Relaxed structures from a DFT study of these cases:
- a C dangling bond (backed by three C, a C on a Si site of the top layer) with added S near the interface of SiO2 on the polar faces of 4H-SiC (model 4)
- a C dangling bond (backed by three C, a C on a Si site of the top layer) near the interface of SiO2 on the polar faces of 4H-SiC (model 4)

They can include metastable forms and reference structures, such as a clean host or a free molecule. Learned potentials proposed many of the starting structures, and made any amorphous part.

A periodic cell (C92H7O62SSi118, charge +1, net moment 2 μB), relaxed in HSE06:
280
Lattice="11.0972 0 0 -0.4268 11.089 0 -0.2095 -0.4619 25.8273" pbc="T T T"
C 10.219 9.212 0.568
C 1.649 0.393 0.733
C 9.742 1.124 0.736
C 6.716 1.92 0.705
C 0.767 3.331 0.729
C 8.889 4.124 0.665
C 7.179 9.963 0.682
C 3.774 2.575 0.85
C 5.927 4.715 0.823
C 2.949 5.534 0.798
C -0.037 6.282 0.781
C 8.051 7.032 0.812
C 5.074 7.737 0.846
C 2.189 8.564 0.777
C 4.185 10.666 0.765
Si 6.322 0.152 1.268
Si 8.455 2.374 1.312
Si 1.686 6.792 1.323
Si 9.774 7.521 1.326
Si 0.809 9.745 1.325
Si 8.923 10.458 1.265
Si 3.353 0.841 1.393
Si 0.354 1.609 1.36
Si 2.483 3.818 1.372
Si 10.599 4.571 1.356
Si 7.631 5.305 1.392
Si 4.65 6.005 1.378
Si 6.775 8.241 1.396
Si 5.45 3.058 1.534
Si 3.846 8.972 1.533
C 6.356 0.129 3.207
C 0.368 1.599 3.249
C 8.475 2.351 3.225
C 1.668 6.792 3.236
C 9.769 7.525 3.233
C 0.799 9.725 3.229
C 8.916 10.461 3.191
C 3.359 0.847 3.282
C 2.495 3.813 3.271
C 10.607 4.559 3.25
C 7.629 5.295 3.28
C 4.661 6.017 3.279
C 6.781 8.258 3.28
C 5.482 3.061 3.367
C 3.814 8.987 3.367
Si 9.754 1.104 3.845
Si 1.646 0.362 3.873
Si 6.786 1.833 3.892
Si 3.763 2.574 3.918
Si 0.787 3.325 3.876
Si 8.909 4.062 3.881
Si 5.93 4.799 3.92
Si 2.937 5.543 3.871
Si -0.048 6.292 3.854
Si 8.066 7.026 3.88
Si 5.091 7.743 3.922
Si 2.08 8.5 3.892
Si 10.188 9.24 3.856
Si 7.208 9.987 3.853
Si 4.235 10.728 3.901
C 9.755 1.103 5.749
C -0.054 6.284 5.75
C 1.649 0.365 5.764
C 6.784 1.837 5.783
C 3.779 2.577 5.794
C 0.789 3.321 5.763
C 8.909 4.056 5.771
C 5.93 4.8 5.796
C 2.934 5.543 5.761
C 8.059 7.02 5.771
C 5.079 7.754 5.797
C 2.075 8.503 5.775
C 10.186 9.244 5.751
C 7.204 9.986 5.755
C 4.228 10.725 5.785
Si 8.059 0.61 6.404
Si 5.075 1.352 6.412
Si 2.068 2.095 6.394
Si 10.185 2.824 6.396
Si 7.209 3.563 6.41
Si 4.214 4.308 6.391
Si 1.223 5.048 6.375
Si 9.338 5.783 6.386
Si 6.352 6.524 6.41
Si 3.361 7.266 6.392
Si 0.366 8.009 6.386
Si 8.48 8.75 6.384
Si 5.504 9.488 6.406
Si 2.512 10.229 6.391
Si 10.609 10.967 6.382
C -0.059 -0.115 8.28
C 8.055 0.61 8.306
C 5.076 1.347 8.311
C 2.073 2.103 8.283
C 10.185 2.821 8.304
C 7.21 3.563 8.312
C 4.218 4.302 8.274
C 1.224 5.046 8.263
C 9.331 5.781 8.28
C 6.338 6.523 8.298
C 3.36 7.264 8.282
C 0.365 8.01 8.283
C 8.474 8.749 8.281
C 5.501 9.488 8.31
C 2.512 10.23 8.287
Si 1.656 0.38 8.883
Si 9.753 1.096 8.933
Si 6.781 1.842 8.934
Si 3.787 2.582 8.884
Si 0.792 3.335 8.907
Si 8.919 4.061 8.929
Si 5.918 4.792 8.904
Si 2.935 5.529 8.872
Si -0.056 6.271 8.88
Si 8.045 7.016 8.886
Si 5.062 7.762 8.915
Si 2.082 8.499 8.887
Si 10.18 9.252 8.888
Si 7.21 9.979 8.932
Si 4.216 10.71 8.931
C 2.938 5.514 10.745
C 1.66 0.392 10.762
C 9.744 1.092 10.844
C 6.779 1.843 10.842
C 3.791 2.575 10.766
C 0.79 3.341 10.813
C 8.922 4.065 10.839
C 5.91 4.786 10.796
C -0.051 6.269 10.757
C 8.036 7.014 10.758
C 5.057 7.765 10.813
C 2.082 8.494 10.768
C 10.183 9.257 10.77
C 7.209 9.982 10.839
C 4.213 10.704 10.851
Si 1.665 6.749 11.345
Si 9.761 7.513 11.318
Si 0.808 9.75 11.345
Si 3.364 0.877 11.4
Si 0.361 1.607 11.398
Si 5.472 3.06 11.419
Si 2.52 3.792 11.388
Si 7.615 5.29 11.408
Si 4.625 6.03 11.386
Si 6.777 8.253 11.424
Si 6.356 0.118 11.476
Si 8.485 2.348 11.483
Si 10.625 4.587 11.487
Si 3.759 8.971 11.475
Si 8.914 10.445 11.511
C 9.755 7.508 13.135
C 1.701 6.694 13.191
C 0.848 9.797 13.187
C 0.343 1.611 13.257
C 2.628 3.674 13.303
C 7.574 5.276 13.293
C 4.603 6.032 13.259
C 6.784 8.245 13.315
C 6.354 0.121 13.381
C 3.395 1.016 13.354
C 8.464 2.362 13.409
C 5.317 3.017 13.36
C 3.733 8.969 13.45
C 10.654 4.612 13.496
C 8.924 10.41 13.541
C 3.77 2.592 13.726
Si 8.106 7.017 13.814
Si 1.636 0.406 13.852
Si 0.841 3.28 13.944
Si 5.827 4.797 13.883
Si 2.938 5.478 13.87
Si 0.004 6.483 13.927
Si 5.096 7.71 13.919
Si 1.901 8.425 13.92
Si 10.35 9.1 13.929
Si 9.773 1.105 13.989
Si 6.75 1.852 14.011
Si 8.868 4.118 14.018
Si 4.208 10.728 13.965
Si 7.143 9.932 14.062
C 0.385 8.016 15.137
O 8.445 6.979 15.422
O 1.47 0.43 15.501
S 3.75 2.444 15.48
O 5.648 4.896 15.513
O 2.824 5.398 15.504
O 5.376 7.499 15.531
O 10.039 1.222 15.621
O 6.914 1.94 15.642
O 0.902 2.997 15.589
O 8.616 4.357 15.64
O 4.248 10.651 15.608
O 6.76 9.861 15.687
Si 0.445 1.523 16.171
H 0.385 8.075 16.218
Si 8.468 5.752 16.485
Si 5.614 6.211 16.496
Si 5.45 10.203 16.62
Si 2.904 5.506 17.121
Si 6.751 1.849 17.252
O 7.047 6.021 17.275
O 9.791 5.752 17.394
O 1.447 6.09 17.52
O 4.306 6.285 17.452
O 6.237 0.367 17.558
O 5.566 2.885 17.616
O 0.563 1.454 17.751
O 4.868 9.198 17.765
O 3.238 4.118 17.894
O 8.041 2.004 18.218
Si -0.017 6.217 18.237
O -0.331 7.775 18.556
Si 4.499 3.453 18.692
O 10.513 10.387 19.133
Si 0.25 0.876 19.23
Si 4.583 9.618 19.325
O 3.947 -0.259 19.47
O 3.769 2.288 19.478
O 0.053 5.25 19.548
Si -0.011 8.956 19.616
O 5.41 4.339 19.703
O 10.129 1.774 19.815
Si 8.51 1.961 19.791
O 1.588 9.011 19.761
O 5.966 9.99 20.008
O 1.605 0.954 20.106
Si 3.221 0.978 20.202
O 2.248 6.472 20.228
O 4.026 8.363 20.187
O 7.929 3.373 20.377
Si 2.527 8.021 20.628
O 7.956 0.756 20.731
Si 1.082 5.463 20.764
Si 6.463 3.895 20.875
O 8.259 9.282 20.951
O 10.572 8.488 21.075
Si 7.066 10.341 21.098
O 1.801 4.162 21.408
O 5.818 2.601 21.586
O 8.58 6.759 21.743
O 3.659 1.103 21.763
Si 9.16 8.266 21.809
O 6.571 5.139 21.889
O 0.389 6.188 22.03
O 2.146 8.207 22.203
Si 4.588 2.183 22.523
O 6.543 10.067 22.61
Si 7.5 6.115 22.77
O 3.806 3.541 22.922
Si 2.446 4.372 22.9
Si 1.385 7.024 23.029
O 2.599 5.949 23.304
O 6.639 7.383 23.387
O 9.206 8.573 23.41
Si 6.245 8.947 23.749
O 5.212 1.576 23.894
O 8.241 5.187 23.913
O 4.641 9.036 23.976
O 0.97 1.421 24.135
O 7.664 2.562 24.074
O 10.133 3.282 24.116
O 1.505 3.895 24.094
O -0.002 10.054 24.096
O 2.975 -0.337 24.172
O 0.338 7.466 24.181
Si 10.386 8.679 24.527
Si 8.661 3.745 24.6
Si 1.476 0.005 24.705
Si 0.477 2.846 24.709
Si 6.28 2.292 24.881
Si 3.468 9.628 24.902
O 7.036 9.458 25.069
O 2.454 8.337 25.234
O 5.752 3.844 25.251
H 9.541 0.676 25.464
H 2.772 5.08 25.535
H -0.248 5.809 25.515
H 7.803 6.563 25.549
H 3.634 2.122 25.585
H 4.803 7.286 25.581

A periodic cell (C92H7O62SSi118, net moment 1 μB), relaxed in HSE06:
280
Lattice="11.0972 0 0 -0.4268 11.089 0 -0.2095 -0.4619 25.8273" pbc="T T T"
C 10.22 9.21 0.566
C 1.65 0.39 0.731
C 9.742 1.121 0.734
C 6.715 1.917 0.703
C 0.767 3.328 0.726
C 8.89 4.119 0.666
C 7.18 9.96 0.688
C 3.774 2.572 0.847
C 5.926 4.713 0.821
C 2.949 5.532 0.795
C -0.037 6.279 0.778
C 8.05 7.029 0.811
C 5.074 7.734 0.845
C 2.19 8.561 0.775
C 4.185 10.662 0.763
Si 6.322 0.149 1.27
Si 8.454 2.371 1.312
Si 1.686 6.789 1.322
Si 9.774 7.519 1.325
Si 0.809 9.743 1.325
Si 8.924 10.455 1.268
Si 3.354 0.839 1.393
Si 0.355 1.606 1.359
Si 2.483 3.815 1.371
Si 10.599 4.568 1.356
Si 7.631 5.302 1.392
Si 4.65 6.003 1.378
Si 6.775 8.238 1.399
Si 5.45 3.055 1.533
Si 3.846 8.969 1.534
C 6.355 0.127 3.205
C 0.367 1.597 3.245
C 8.474 2.348 3.223
C 10.607 4.557 3.247
C 1.667 6.79 3.232
C 9.769 7.523 3.23
C 0.799 9.723 3.226
C 8.916 10.459 3.191
C 3.359 0.844 3.279
C 2.494 3.811 3.267
C 7.628 5.292 3.277
C 4.66 6.015 3.276
C 6.78 8.256 3.279
C 5.481 3.058 3.364
C 3.813 8.985 3.364
Si 9.753 1.102 3.847
Si 1.645 0.36 3.874
Si 6.785 1.831 3.894
Si 3.763 2.572 3.919
Si 0.786 3.323 3.877
Si 8.908 4.06 3.882
Si 5.929 4.797 3.921
Si 2.936 5.541 3.872
Si -0.049 6.29 3.855
Si 8.066 7.024 3.881
Si 5.09 7.741 3.924
Si 2.079 8.498 3.893
Si 10.187 9.238 3.857
Si 7.207 9.985 3.856
Si 4.234 10.726 3.903
C 9.753 1.102 5.745
C -0.056 6.283 5.746
C 10.184 9.242 5.747
C 1.647 0.364 5.76
C 6.783 1.836 5.78
C 3.777 2.576 5.79
C 0.788 3.319 5.759
C 8.908 4.054 5.767
C 5.928 4.798 5.792
C 2.933 5.541 5.757
C 8.058 7.019 5.767
C 5.077 7.753 5.793
C 2.074 8.501 5.771
C 7.203 9.985 5.752
C 4.226 10.723 5.782
Si 8.057 0.609 6.407
Si 5.073 1.351 6.416
Si 2.067 2.094 6.396
Si 10.183 2.822 6.399
Si 7.208 3.562 6.413
Si 4.212 4.306 6.393
Si 1.222 5.046 6.376
Si 9.336 5.782 6.387
Si 6.351 6.522 6.411
Si 3.36 7.265 6.394
Si 0.364 8.008 6.386
Si 8.478 8.75 6.386
Si 5.502 9.487 6.408
Si 2.51 10.228 6.394
Si 10.608 10.966 6.383
C -0.061 -0.115 8.274
C 8.053 0.61 8.302
C 5.073 1.347 8.308
C 2.071 2.103 8.279
C 10.183 2.821 8.3
C 7.207 3.562 8.307
C 4.216 4.301 8.27
C 1.222 5.045 8.259
C 9.328 5.78 8.276
C 6.337 6.522 8.291
C 3.358 7.263 8.277
C 0.361 8.009 8.276
C 8.471 8.749 8.278
C 5.499 9.487 8.306
C 2.51 10.23 8.282
Si 1.653 0.381 8.886
Si 9.751 1.096 8.937
Si 6.778 1.841 8.941
Si 3.785 2.582 8.894
Si 0.791 3.334 8.913
Si 8.916 4.06 8.931
Si 5.916 4.793 8.906
Si 2.933 5.527 8.877
Si -0.058 6.271 8.88
Si 8.041 7.016 8.887
Si 5.06 7.761 8.915
Si 2.079 8.498 8.887
Si 10.177 9.253 8.889
Si 7.205 9.981 8.937
Si 4.214 10.71 8.937
C 2.936 5.511 10.742
C -0.054 6.27 10.749
C 1.656 0.393 10.754
C 9.741 1.092 10.84
C 6.776 1.843 10.837
C 3.788 2.575 10.765
C 0.789 3.342 10.809
C 8.919 4.065 10.833
C 5.908 4.788 10.786
C 8.033 7.016 10.754
C 5.055 7.763 10.806
C 2.077 8.493 10.76
C 10.18 9.259 10.764
C 7.203 9.985 10.839
C 4.211 10.704 10.843
Si 1.664 6.747 11.343
Si 9.759 7.514 11.314
Si 0.805 9.754 11.344
Si 3.36 0.875 11.416
Si 0.359 1.608 11.402
Si 5.47 3.063 11.43
Si 2.519 3.788 11.411
Si 7.611 5.29 11.406
Si 4.622 6.027 11.386
Si 6.772 8.256 11.425
Si 6.347 0.123 11.489
Si 8.479 2.348 11.487
Si 10.623 4.586 11.487
Si 3.755 8.971 11.469
Si 8.91 10.446 11.514
C 9.752 7.512 13.127
C 1.7 6.688 13.183
C 0.846 9.802 13.182
C 3.392 1.016 13.339
C 0.337 1.613 13.255
C 5.31 3.018 13.342
C 2.637 3.658 13.319
C 7.571 5.279 13.287
C 4.6 6.03 13.255
C 6.778 8.25 13.314
C 6.342 0.126 13.398
C 8.457 2.363 13.404
C 3.727 8.963 13.422
C 10.651 4.615 13.477
C 8.918 10.41 13.53
C 3.786 2.574 13.762
Si 8.102 7.02 13.806
Si 1.643 0.418 13.854
Si 5.82 4.785 13.876
Si 2.936 5.459 13.875
Si 0.002 6.481 13.914
Si 5.086 7.71 13.911
Si 1.9 8.422 13.904
Si 10.35 9.104 13.922
Si 9.764 1.105 13.988
Si 6.727 1.869 14.034
Si 0.842 3.283 13.955
Si 8.87 4.119 14.01
Si 4.186 10.726 13.973
Si 7.137 9.941 14.069
C 0.384 8.014 15.126
O 8.446 6.995 15.414
O 1.436 0.43 15.496
S 3.829 2.319 15.524
O 5.667 4.913 15.505
O 2.821 5.442 15.508
O 5.376 7.513 15.524
O 10.015 1.183 15.621
O 0.772 3.029 15.592
O 8.633 4.376 15.633
O 4.216 10.481 15.597
O 7.007 1.964 15.653
O 6.779 9.88 15.702
Si 0.42 1.535 16.157
H 0.39 8.074 16.206
Si 8.473 5.767 16.475
Si 5.623 6.221 16.484
Si 5.441 10.185 16.612
Si 2.915 5.511 17.119
Si 6.739 1.859 17.241
O 7.056 6.041 17.27
O 9.794 5.776 17.395
O 4.321 6.291 17.447
O 6.133 0.403 17.512
O 1.459 6.112 17.529
O 0.54 1.458 17.742
O 5.652 2.972 17.666
O 4.926 9.182 17.798
O 3.234 4.16 17.956
O 8.032 1.916 18.234
Si -0.008 6.232 18.227
O -0.325 7.787 18.567
Si 4.517 3.483 18.692
Si 0.253 0.894 19.221
O 10.522 10.4 19.154
Si 4.595 9.63 19.332
O 3.931 -0.272 19.457
O 3.822 2.277 19.458
O 0.063 5.267 19.545
Si -0.004 8.967 19.624
O 10.135 1.787 19.825
Si 8.512 1.948 19.793
O 5.383 4.368 19.753
O 1.594 9.014 19.779
O 5.953 10.058 20.037
O 1.616 0.985 20.087
Si 3.233 0.987 20.176
O 2.269 6.48 20.242
O 4.044 8.381 20.212
O 7.917 3.366 20.358
Si 2.544 8.031 20.639
O 7.998 0.76 20.784
Si 1.096 5.472 20.754
Si 6.461 3.894 20.877
O 8.235 9.258 20.951
O 10.571 8.503 21.085
Si 7.073 10.353 21.118
O 1.804 4.167 21.403
O 5.831 2.6 21.604
O 3.663 1.105 21.746
O 8.597 6.752 21.756
Si 9.16 8.266 21.809
O 6.59 5.127 21.908
O 0.399 6.193 22.024
O 2.157 8.211 22.216
Si 4.586 2.178 22.517
O 6.556 10.068 22.631
Si 7.514 6.109 22.778
O 3.799 3.531 22.928
Si 2.445 4.371 22.896
Si 1.39 7.025 23.029
O 2.601 5.947 23.309
O 6.649 7.377 23.395
O 9.203 8.579 23.412
Si 6.252 8.94 23.756
O 5.206 1.571 23.895
O 8.255 5.185 23.926
O 4.647 9.027 23.98
O 0.984 1.421 24.134
O 7.661 2.56 24.075
O 10.129 3.262 24.116
O 1.493 3.901 24.086
O -0.001 10.054 24.096
O 2.979 -0.344 24.17
O 0.337 7.465 24.178
Si 10.386 8.679 24.525
Si 8.662 3.736 24.604
Si 1.481 0.002 24.704
Si 0.479 2.842 24.707
Si 6.275 2.287 24.879
Si 3.471 9.622 24.902
O 7.04 9.45 25.078
O 5.749 3.841 25.249
O 2.455 8.334 25.233
H 9.54 0.672 25.463
H 2.771 5.078 25.532
H -0.248 5.806 25.512
H 7.8 6.562 25.549
H 3.634 2.119 25.582
H 4.804 7.283 25.58

A periodic cell (C92H7O62SSi118, charge -1), relaxed in HSE06:
280
Lattice="11.0972 0 0 -0.4268 11.089 0 -0.2095 -0.4619 25.8273" pbc="T T T"
C 10.213 9.207 0.564
C 1.644 0.387 0.727
C 9.735 1.118 0.731
C 6.708 1.914 0.698
C 0.761 3.325 0.723
C 8.883 4.116 0.665
C 7.174 9.956 0.69
C 3.767 2.569 0.843
C 5.919 4.71 0.818
C 2.943 5.529 0.79
C -0.045 6.276 0.775
C 8.043 7.027 0.808
C 5.068 7.732 0.841
C 2.183 8.559 0.772
C 4.179 10.66 0.759
Si 6.315 0.147 1.269
Si 8.447 2.368 1.311
Si 1.679 6.786 1.32
Si 9.767 7.516 1.324
Si 0.802 9.74 1.323
Si 8.917 10.452 1.269
Si 3.347 0.836 1.391
Si 0.348 1.603 1.357
Si 2.477 3.812 1.369
Si 10.593 4.565 1.355
Si 7.624 5.3 1.39
Si 4.642 6 1.376
Si 6.768 8.235 1.4
Si 5.443 3.052 1.53
Si 3.839 8.966 1.531
C 6.347 0.125 3.201
C 0.359 1.595 3.241
C 8.466 2.346 3.218
C 10.599 4.554 3.243
C 1.659 6.787 3.228
C 9.761 7.521 3.226
C 0.791 9.721 3.222
C 8.908 10.457 3.188
C 3.351 0.842 3.274
C 2.486 3.809 3.263
C 7.621 5.29 3.274
C 4.652 6.013 3.272
C 6.772 8.253 3.277
C 5.474 3.056 3.36
C 3.806 8.982 3.36
Si 9.745 1.101 3.846
Si 1.638 0.358 3.873
Si 6.777 1.829 3.894
Si 3.755 2.57 3.918
Si 0.779 3.321 3.876
Si 8.9 4.058 3.882
Si 5.921 4.794 3.92
Si 2.928 5.539 3.872
Si -0.057 6.288 3.855
Si 8.058 7.021 3.882
Si 5.081 7.738 3.923
Si 2.071 8.495 3.892
Si 10.179 9.236 3.857
Si 7.199 9.983 3.856
Si 4.226 10.723 3.903
C 9.744 1.101 5.739
C -0.064 6.28 5.742
C 10.175 9.24 5.742
C 7.194 9.983 5.747
C 1.639 0.362 5.754
C 6.774 1.834 5.775
C 3.769 2.574 5.784
C 0.779 3.318 5.754
C 8.899 4.052 5.763
C 5.92 4.796 5.787
C 2.924 5.539 5.751
C 8.05 7.017 5.763
C 5.069 7.751 5.788
C 2.065 8.499 5.766
C 4.218 10.721 5.777
Si 8.049 0.607 6.408
Si 5.064 1.349 6.417
Si 2.059 2.092 6.396
Si 10.175 2.821 6.4
Si 7.199 3.559 6.414
Si 4.204 4.304 6.393
Si 1.213 5.044 6.377
Si 9.327 5.78 6.388
Si 6.342 6.521 6.411
Si 3.351 7.262 6.394
Si 0.355 8.006 6.386
Si 8.468 8.748 6.387
Si 5.494 9.484 6.409
Si 2.502 10.226 6.393
Si 10.598 10.965 6.382
C 11.023 -0.117 8.265
C 8.043 0.608 8.297
C 5.064 1.345 8.302
C 2.062 2.102 8.272
C 10.174 2.819 8.296
C 7.198 3.56 8.303
C 4.207 4.3 8.264
C 1.213 5.043 8.255
C 9.319 5.779 8.272
C 6.327 6.522 8.285
C 3.349 7.261 8.273
C 0.351 8.008 8.271
C 8.46 8.749 8.274
C 5.491 9.485 8.3
C 2.501 10.228 8.275
Si 1.641 0.379 8.882
Si 9.741 1.095 8.94
Si 6.768 1.838 8.945
Si 3.775 2.581 8.898
Si 0.783 3.332 8.916
Si 8.907 4.057 8.934
Si 5.906 4.792 8.908
Si 2.925 5.524 8.88
Si -0.067 6.269 8.881
Si 8.031 7.016 8.889
Si 5.051 7.76 8.919
Si 2.07 8.498 8.887
Si 10.166 9.253 8.889
Si 7.194 9.981 8.942
Si 4.206 10.708 8.937
C 1.64 0.391 10.736
C 2.928 5.509 10.738
C -0.064 6.268 10.744
C 9.73 1.093 10.838
C 6.766 1.84 10.831
C 3.778 2.574 10.758
C 0.78 3.34 10.803
C 8.91 4.064 10.828
C 5.899 4.789 10.778
C 8.022 7.017 10.75
C 5.044 7.763 10.804
C 2.067 8.492 10.751
C 10.167 9.259 10.757
C 7.191 9.987 10.84
C 4.203 10.7 10.829
Si 1.656 6.745 11.342
Si 9.749 7.514 11.312
Si 0.796 9.755 11.338
Si 3.346 0.868 11.411
Si 0.351 1.606 11.403
Si 5.461 3.062 11.436
Si 2.511 3.783 11.423
Si 7.601 5.288 11.406
Si 4.613 6.025 11.393
Si 6.76 8.258 11.429
Si 6.33 0.126 11.501
Si 8.464 2.347 11.495
Si 10.615 4.583 11.49
Si 3.744 8.975 11.471
Si 8.898 10.448 11.518
C 9.742 7.515 13.122
C 1.694 6.686 13.176
C 0.835 9.802 13.169
C 3.377 1.02 13.303
C 0.328 1.613 13.252
C 5.294 3.018 13.332
C 2.626 3.654 13.325
C 7.564 5.28 13.278
C 4.592 6.032 13.26
C 6.766 8.256 13.315
C 6.322 0.133 13.41
C 8.437 2.365 13.406
C 3.715 8.973 13.412
C 10.643 4.614 13.474
C 8.907 10.415 13.529
C 3.779 2.535 13.793
Si 8.091 7.021 13.799
Si 1.648 0.423 13.854
Si 5.807 4.775 13.881
Si 2.929 5.447 13.879
Si -0.004 6.482 13.907
Si 5.068 7.721 13.915
Si 1.893 8.425 13.89
Si 10.345 9.11 13.916
Si 9.752 1.115 13.992
Si 0.845 3.281 13.956
Si 8.859 4.121 14.008
Si 4.152 10.758 13.998
Si 6.687 1.882 14.063
Si 7.122 9.951 14.074
C 0.377 8.017 15.116
O 8.439 7.007 15.406
O 1.372 0.371 15.48
O 5.744 4.968 15.5
O 2.804 5.498 15.508
O 5.361 7.545 15.531
O 10.002 1.198 15.622
S 3.885 2.353 15.557
O 0.758 3.025 15.589
O 8.637 4.395 15.632
O 4.197 10.388 15.599
O 7.065 1.971 15.667
O 6.785 9.895 15.712
Si 0.424 1.524 16.144
H 0.391 8.079 16.196
Si 8.471 5.785 16.472
Si 5.641 6.252 16.484
Si 5.43 10.181 16.609
Si 2.929 5.506 17.114
Si 6.729 1.859 17.238
O 7.072 6.088 17.291
O 9.8 5.794 17.387
O 4.337 6.284 17.446
O 6.082 0.417 17.496
O 1.473 6.124 17.54
O 0.531 1.452 17.734
O 5.736 3.018 17.744
O 4.955 9.177 17.82
O 3.221 4.188 18.008
O 8.035 1.85 18.237
Si 0.002 6.24 18.216
O -0.319 7.795 18.574
Si 4.524 3.497 18.686
Si 0.253 0.904 19.212
O 10.522 10.406 19.17
Si 4.599 9.64 19.336
O 3.848 2.272 19.449
O 3.918 -0.28 19.458
O 0.064 5.278 19.541
Si -0.002 8.973 19.628
O 10.138 1.795 19.829
Si 8.512 1.937 19.784
O 5.345 4.387 19.791
O 1.595 9.018 19.796
O 1.618 1.001 20.08
O 5.941 10.094 20.06
Si 3.235 0.995 20.158
O 4.052 8.392 20.23
O 7.903 3.359 20.336
O 2.279 6.486 20.257
Si 2.551 8.037 20.647
Si 1.099 5.477 20.746
O 8.023 0.763 20.814
Si 6.452 3.892 20.868
O 8.217 9.246 20.953
O 10.567 8.51 21.091
Si 7.075 10.362 21.128
O 1.801 4.169 21.402
O 5.839 2.595 21.612
O 3.658 1.109 21.737
O 8.601 6.747 21.761
Si 9.155 8.264 21.807
O 6.6 5.114 21.915
O 0.399 6.193 22.021
O 2.159 8.213 22.228
Si 4.583 2.178 22.508
O 6.562 10.07 22.643
Si 7.515 6.103 22.778
O 3.798 3.531 22.926
Si 2.442 4.37 22.892
Si 1.387 7.023 23.027
O 2.595 5.944 23.316
O 6.647 7.372 23.394
O 9.196 8.578 23.412
Si 6.252 8.936 23.756
O 5.196 1.57 23.892
O 8.257 5.186 23.933
O 4.645 9.024 23.98
O 0.975 1.415 24.132
O 7.656 2.558 24.076
O 10.125 3.259 24.116
O 1.492 3.892 24.082
O -0.004 10.048 24.093
O 2.974 -0.347 24.168
O 0.331 7.46 24.177
Si 10.38 8.674 24.523
Si 8.658 3.734 24.604
Si 1.476 -0.003 24.701
Si 0.475 2.839 24.704
Si 6.267 2.286 24.874
Si 3.466 9.619 24.898
O 7.037 9.441 25.081
O 5.743 3.84 25.245
O 2.449 8.331 25.23
H 9.533 0.669 25.459
H 2.764 5.075 25.528
H -0.256 5.803 25.508
H 7.792 6.56 25.547
H 3.626 2.117 25.578
H 4.8 7.279 25.577
